First-principles data

formula & system & theory & remark & result \\
\hline
process H$_2$O$_2$ + SiF(OH)$_2$(CH$_2$SiH$_3$) → H$_2$O + SiF(OH)$_2$(OCH$_2$SiH$_3$) in the aqueous phase & 1 mol dm⁻³ in pure water, undissociated forms, no explicit solvent & ωB97M-V/SMD//B3LYP-D4 & checked against only a few measurements & ΔG of reaction (25 °C) -299.1 kJ/mol; electronic reaction energy -317.2 kJ/mol \\
process HCl + Ge(OH)$_3$(NHGeF$_3$) → GeF$_3$Cl + Ge(OH)$_3$(NH$_2$) in the aqueous phase & 1 mol dm⁻³ in pure water, undissociated forms, no explicit solvent & LC-ωPBE-D3(BJ)/SMD//B3LYP-D4 & checked against only a few measurements & ΔG of reaction (25 °C) -11.1 kJ/mol \\
reaction Si(OCH$_3$)(OSiH$_3$)$_3$ + H$_3$PO$_4$ → Si(OCH$_3$)(OSiH$_3$)$_2$(OP(O)(OH)$_2$) + SiH$_3$(OH) in aqueous solution & 1 mol dm⁻³ in pure water, undissociated forms, no explicit solvent & r2SCAN-D4/SMD//B3LYP-D4 & checked against only a few measurements & ΔG of reaction (25 °C) 8.7 kJ/mol \\